Q: What does RPBE give for Ag2Au8Al in C2/m, No. 12 (remark: on (51−1))?
A: The areal double-layer capacitance Cdl from DFT-RPBE is 14.8 μF/cm² and the zero-charge potential calculated with the RPBE functional is 0.08 V.

Task: estimate the RPBE result for NiIn3 in P-3m1, No. 164 (remark: on (11−21)).
Answer: areal double-layer capacitance Cdl from DFT-RPBE 20.7 μF/cm² and zero-charge potential calculated with the RPBE functional -0.90 V

Task: estimate the RPBE result for CsPd4Te2 in Cmmm, No. 65 (remark: on (010)).
Answer: areal double-layer capacitance Cdl from DFT-RPBE 11.5 μF/cm²

Task: estimate the RPBE result for Cs2Pt4Ge3Si in Pnma (remark: on (001)).
Answer: areal double-layer capacitance Cdl from DFT-RPBE 11.1 μF/cm² and zero-charge potential calculated with the RPBE functional -2.67 V

Task: estimate the RPBE result for eta2-CuAl in C2/m, No. 12 (remark: on (010)).
Answer: areal double-layer capacitance Cdl from DFT-RPBE 16.1 μF/cm² and zero-charge potential calculated with the RPBE functional -0.23 V

Task: estimate the RPBE result for In3Te2 in R-3m, No. 166 (remark: on (01−15)).
Answer: areal double-layer capacitance Cdl from DFT-RPBE 14.3 μF/cm² and zero-charge potential calculated with the RPBE functional -0.52 V

Q: What does RPBE give for monoclinic CoGe in C2/m (remark: on (31−1))?
A: The areal double-layer capacitance Cdl from DFT-RPBE is 15.8 μF/cm² and the zero-charge potential calculated with the RPBE functional is -0.26 V.

Q: What does RPBE give for Cs6RhPd23Te12 in Cm, No. 8 (remark: on (001))?
A: The areal double-layer capacitance Cdl from DFT-RPBE is 11.6 μF/cm² and the zero-charge potential calculated with the RPBE functional is -2.27 V.